Computed values

Ba2 Ca1 O6 W1 (space group C2/m, no. 12), under uniaxial strain of +1% in the [001] direction
functional: r²SCAN
ε_s: 26.1

F1 H3 K4 (space group I4/mmm, no. 139), P = 6 GPa
functional: r²SCAN+D3(BJ)
ε_s: 4.9